Computed values

LDA gives a substitutional Hf impurity at the Nb site (next to 12 Co and 4 Nb) in tetragonal ordered Ta0.25Nb0.75Co2 in P-4m2, tetragonal (1 in 6) an electronic DOS in a window of about ±0.4 eV centered on the Fermi energy of 1.396 states/eV per atom.
MACE-MPA-0 (machine-learned potential) gives monoclinic Pb2SeSO6 in Pm, monoclinic a highest Γ-point phonon frequency of the simulation cell of 862.2 cm^-1 and a mixing energy relative to PbSO3 and PbSeO3 in the P21/m structure of 0.787 meV atom⁻¹.
MACE-MPA-0 (machine-learned potential) gives a neutral O interstitial in monoclinic InGaAl2N4 in Pm, monoclinic (32-atom cell, from the pure elements) a formation energy E_f of 0.17 eV.
r2SCAN gives Te substituting for Cl in matlockite-type SrFCl in P4/nmm (1 in 8) a net spin magnetic moment per cell of 0.999 μ_B and a largest single-site spin moment (m_max) of 0.432 μ_B.
LDA predicts that the rhombohedral Zn3S2Se(11-20) surface in R3m, rhombohedral (3.9 Å film) has a calculated lowest direct band-gap energy E_dir of 3.412 eV.
PBE+D3(BJ) predicts that a free-standing 2D crystal of rhombohedral CdCl2 in R-3m, rhombohedral (3 layers) has an ionization energy of 7.96 eV.
PET-MAD-S 1.6 (machine-learned potential) gives orthorhombic ordered In0.75Al0.25Sb in Amm2, orthorhombic an atomic volume of 33.5 Å^3/atom.
B3LYP gives Al2AsSb in P1 a calculated largest energy gap near the Fermi level of 1.686 eV and a calculated occupied-unoccupied gap of 1.686 eV.
MACE-MPA-0 (machine-learned potential) predicts that orthorhombic Co9Cu in Amm2, orthorhombic has a lowest Γ-point phonon frequency excluding acoustic modes (imaginary reported as negative) of 133.6 cm^-1.
PBEsol gives tetragonal MnFeNi2 in P4/mmm, tetragonal a magnetic moment of 1.90 μ_B/atom.
MACE-MPA-0 (machine-learned potential) gives rhombohedral ordered W0.8Mo0.2 in R-3m, rhombohedral a ΔH_f of 0.00 eV per atom.
PBE predicts that a neutral Ga vacancy (next to 3 P and 1 Sb) in trigonal InGa2PSb2 in P3m1, trigonal (24-atom cell) has an avg. 1NN radial relaxation around the defect (+ outward, − inward) of -0.527 angstrom and a maximum host-atom displacement of 2.205 angstrom.
HSE06 predicts that a substitutional Nb impurity at the Zr site in trigonal ordered Zr0.5Ti0.5S2 in P-3m1, trigonal (1 in 4) has a calculated largest energy gap near the Fermi level of 0.468 eV and a calculated occupied-unoccupied gap of 0.000 eV.
LDA predicts that a thin (10-10)-oriented layer of Ta2C (about 8 Å thick, with V for the outermost Ta) has an electronic DOS in a window of about ±0.2 eV centered on the Fermi energy of 0.833 states/eV per atom, a DOS spin polarization near E_F of 14.93 % and a largest single-site spin moment (m_max) of 1.181 μ_B.
PBE gives orthorhombic Ga2Al2Sb3As in Fmm2, orthorhombic (remark: doubtful: the gap is so narrow that the bands may be inverted) a hole conductivity effective mass (directional harmonic mean) of 0.077 mₑ.
PBEsol gives monoclinic In4Ga2AsP5 in Cm, monoclinic (remark: doubtful: it relaxed to a cell whose proportions differ from the given one's by over 8%) a hole conductivity effective mass (directional harmonic mean) of 0.126 mₑ and a mixing energy relative to In2GaP3 and In2GaAs3 in the Imm2 structure of -0.315 meV atom⁻¹.
PBE gives the rutile MnO2(100) surface (6.7 Å film) (remark: not the ground state; doubtful) a DOS spin polarization near E_F of 97.61 %.
PBE+D3(BJ) gives a free-standing 2D crystal of rhombohedral Sb2Te3 in R-3m, rhombohedral (1 layer) a hole conductivity effective mass (directional harmonic mean) of 0.217 mₑ.
PBEsol predicts that a neutral N interstitial in rhombohedral LiHg in R-3m, rhombohedral (32-atom cell, Li-rich) has a formation energy E_f of 0.62 eV.
PBE predicts that the (110) surface of Fe2NiSi in F-43m (5.9 Å film) has a work function of 4.58 eV.
WC gives a neutral Rh vacancy in Rh3Al in P63/mmc (24-atom cell, Rh-rich) (remark: doubtful: it includes the strain energy of another functional's geometry) a formation energy E_f of 1.86 eV.
r2SCAN gives the CsCl-type MnPd(110) surface (13.0 Å film) (remark: not the ground state) an electronic DOS in a window of about ±0.2 eV centered on the Fermi energy of 0.440 states/eV per atom, a DOS spin polarization near E_F of -30.44 % and a largest single-site spin moment (m_max) of 4.251 μ_B.
MACE-MPA-0 (machine-learned potential) gives the (100) surface of Cu3Sn in Pmmn (4.3 Å film) a specific surface energy of 0.75 J/m².
PBE predicts that triclinic Hf2Sn2Te3SSe4 in P1, triclinic has a hole conductivity effective mass (directional harmonic mean) of 0.849 mₑ and a mixing energy relative to HfSnS2Se2 and HfSnTe2Se2 in the C2 structure of 2.036 meV atom⁻¹.